Computed values

We ran PBEsol on rock-salt CdS (Fm-3m) (biaxially strained by +3% in the (111) plane, cell otherwise fixed) and found that its energy relative to the unstrained cell is 19.44 meV/atom and its mean in-plane stress, positive in tension is 4.966 GPa. When Ge-III (shear strain of +3.38% between the [110] and [001] directions) is calculated with GFN1-xTB (tight binding), the energy relative to the unstrained cell is 3.058 meV/atom and the shear stress is 1.294 GPa. We ran r2SCAN on InVO4 (Cmcm) (+1.5% shear strain between [010] and [001]) and found that its energy relative to the unstrained cell is 0.466 meV/atom and its shear stress is 0.734 GPa. We ran r2SCAN on hexagonal SrKCO3F (P-6m2) (biaxially strained by -3% in the (0001) plane, cell otherwise fixed) and found that its energy relative to the unstrained cell is 15.01 meV/atom and its mean in-plane stress, positive in tension is -4.944 GPa. We ran PET-OMat-S (machine-learned potential) on orthorhombic Al3BP3As (Pmm2) (biaxial ε∥ = -0.5%, (001) plane) and found that its energy relative to the unstrained cell is 0.450 meV/atom and its mean in-plane stress, positive in tension is -0.769 GPa. When wolframite-type MoMgO4 (biaxial ε∥ = -2.4%, (001) plane) is calculated with PET-OMat-S (machine-learned potential), the energy relative to the unstrained cell is 9.582 meV/atom and the mean in-plane stress, positive in tension is -6.000 GPa. We ran PET-OMAD-S (machine-learned potential) on tetragonal Zn2AuMgSe4 (I-42m) (biaxially strained by +2.4% in the (001) plane, cell otherwise fixed) and found that its energy relative to the unstrained cell is 9.299 meV/atom and its mean in-plane stress, positive in tension is 2.489 GPa. We ran PBEsol on tetragonal CdCN2 (I-42d) (biaxially strained by +1.5% in the (100) plane, cell otherwise fixed) and found that its energy relative to the unstrained cell is 3.866 meV/atom and its mean in-plane stress, positive in tension is 2.431 GPa. When tetragonal Ga2S2Te (I41md) (-1.5% [100] uniaxial strain) is calculated with PBEsol, the energy relative to the unstrained cell is 0.958 meV/atom and the uniaxial stress, positive in tension is -0.813 GPa. When Ga3AlAs2Sb2 (P3m1) (-1% biaxial strain in the (11-20) plane) is calculated with PET-MAD-S 1.6 (machine-learned potential), the energy relative to the unstrained cell is 2.037 meV/atom and the mean in-plane stress, positive in tension is -1.280 GPa. We ran Stillinger-Weber (force field) on orthorhombic ZnCd3Te3S (Pmm2) (-2% [001] uniaxial strain) and found that its energy relative to the unstrained cell is 1.735 meV/atom and its uniaxial stress, positive in tension is -0.925 GPa. When cubic MgTe (F-43m) (shear strain of +6.75% between the [001] and [110] directions) is calculated with PET-OMat-S (machine-learned potential), the energy relative to the unstrained cell is 7.717 meV/atom and the shear stress is 1.151 GPa. We ran PBEsol on tetragonal AlSr2O3H (I4mm) (biaxially strained by +3% in the (110) plane, cell otherwise fixed) (remark: doubtful: two programs disagree under PBEsol) and found that its energy relative to the unstrained cell is 16.78 meV/atom. We ran r2SCAN on rhombohedral Sc2SbAsO6 (R3m) (biaxial ε∥ = -1.6%, (10-10) plane) and found that its energy relative to the unstrained cell is 3.112 meV/atom and its mean in-plane stress, positive in tension is -2.132 GPa. When alpha-Ga2O3 (R-3c) (+3% [1-100] uniaxial strain) is calculated with PET-OMat-S (machine-learned potential), the energy relative to the unstrained cell is 6.711 meV/atom and the uniaxial stress, positive in tension is 6.955 GPa. We ran EAM (force field) on rhombohedral Mo6Ta (R-3m) (biaxially strained by +2% in the (0001) plane, cell otherwise fixed) and found that its energy relative to the unstrained cell is 22.20 meV/atom and its mean in-plane stress, positive in tension is 10.68 GPa. We ran PET-OMAD-S (machine-learned potential) on tetragonal PbSnIn2 (I-4m2) (-1% [010] uniaxial strain) (remark: doubtful: it relaxed to a cell whose proportions differ from the given one's by over 8%) and found that its energy relative to the unstrained cell is 0.178 meV/atom and its uniaxial stress, positive in tension is -0.220 GPa. When α-InCuSe2 (biaxial ε∥ = +1.6%, (110) plane) is calculated with r2SCAN+rVV10, the energy relative to the unstrained cell is 4.022 meV/atom and the mean in-plane stress, positive in tension is 1.660 GPa. When rhombohedral Sn2Ge3S2Se3 (R3m) (-2.25% [0001] uniaxial strain, lateral dimensions fixed) is calculated with MACE-MPA-0 (machine-learned potential), the energy relative to the unstrained cell is 0.838 meV/atom and the uniaxial stress, positive in tension is -0.467 GPa. We ran MACE-MPA-0 (machine-learned potential) on cubic Ba4O3 (P-43m) (biaxial ε∥ = +3.6%, (111) plane) and found that its energy relative to the unstrained cell is 10.02 meV/atom and its mean in-plane stress, positive in tension is 1.284 GPa. We ran r2SCAN on zircon-type VLuO4 (+1% [110] uniaxial strain) and found that its energy relative to the unstrained cell is 0.323 meV/atom and its uniaxial stress, positive in tension is 0.819 GPa. We ran r2SCAN on half-Heusler TiCoSb (F-43m) (+0.75% biaxial strain in the (001) plane) and found that its energy relative to the unstrained cell is 1.612 meV/atom and its mean in-plane stress, positive in tension is 2.379 GPa. When orthorhombic SnAg2BaS4 (I222) (-1.2% [010] uniaxial strain) is calculated with PBEsol, the energy relative to the unstrained cell is 0.326 meV/atom and the uniaxial stress, positive in tension is -0.364 GPa. We ran r2SCAN+D3(BJ) on CuBC4N4 (P-43m) (-2.4% biaxial strain in the (111) plane) and found that its energy relative to the unstrained cell is 2.324 meV/atom and its mean in-plane stress, positive in tension is -0.933 GPa. We ran PBEsol on trigonal AlYO3 (P3m1) (biaxial ε∥ = -3%, (0001) plane) and found that its energy relative to the unstrained cell is 21.12 meV/atom and its mean in-plane stress, positive in tension is -9.692 GPa. When orthorhombic Ge2Si (Imm2) (-3% [001] uniaxial strain) is calculated with GFN1-xTB (tight binding), the energy relative to the unstrained cell is 4.814 meV/atom and the uniaxial stress, positive in tension is -2.099 GPa. When monoclinic CaClI (C2/m) (-1.5% [001] uniaxial strain) is calculated with PBEsol+D3, the energy relative to the unstrained cell is 0.678 meV/atom and the uniaxial stress, positive in tension is -0.462 GPa. We ran PBEsol on hexagonal Ag6Mg4SrBa (P6/mmm) (biaxial ε∥ = +3%, (10-10) plane) (remark: doubtful) and found that its energy relative to the unstrained cell is 12.26 meV/atom. When trigonal AlBNP (P3m1) (biaxial ε∥ = +1.5%, (0001) plane) is calculated with vdW-DF3-opt2, the energy relative to the unstrained cell is 6.689 meV/atom and the mean in-plane stress, positive in tension is 6.074 GPa. When tetragonal CuAuCa4 (I422) (biaxially strained by +2% in the (001) plane, cell otherwise fixed) is calculated with SevenNet-0 (machine-learned potential), the energy relative to the unstrained cell is 6.222 meV/atom and the mean in-plane stress, positive in tension is 1.637 GPa. When orthorhombic ZnMgO2 (Cmmm) (biaxially strained by +1% in the (001) plane, cell otherwise fixed) is calculated with PBEsol, the energy relative to the unstrained cell is 1.215 meV/atom and the mean in-plane stress, positive in tension is 2.280 GPa. We ran PBEsol on B4 MgSe (+2.25% [1-100] uniaxial strain) and found that its energy relative to the unstrained cell is 1.673 meV/atom and its uniaxial stress, positive in tension is 0.942 GPa.